First-principles data

Crystal  Case  Method  Multiplicity of the electronic ground state
gaseous BCl2(NMe3)⁻  in loosely held pieces, anion of: dichloro(trimethylamine)boron  ωB97M-V//ωB97X-D3(BJ)  1